Computed values

Task: estimate the LAK on r2SCAN geometries result for AlP (F-43m) with Ge replacing 1.56% of the P atoms (3.8×10²⁰ cm⁻³) (periodic doping, neutral charge state, lattice vectors held at pristine r2SCAN values, 3m symmetry at the dopant, SOC off) (remark: not checked against measurements; another form is close in energy, and other methods may prefer it; the valence band edge is ill-defined).
Answer: calculated centroid of the majority-spin Ge p-derived in-gap level, measured from the valence band maximum 0.05 eV, calculated E − E<sub>V</sub> at the bottom of the majority-spin Ge p gap level -0.09 eV, calculated top of the majority-spin Ge p level in the gap above the valence band edge 0.19 eV, occupied fraction of the majority-spin Ge p-derived defect level in the energy gap 100 % and fraction on the germanium atom of the majority-spin Ge p level in the gap 26 %